First-principles data

SiHBr$_{3}$* on Si-terminated NbSi$_{2}$(10-12) / rev-vdW-DF2 (remark: some starts fell apart, so it may be short-lived) / largest Br-Si bond length inside the adsorbate 2.22 Å / Si–H bond distance in the adsorbate 1.51 Å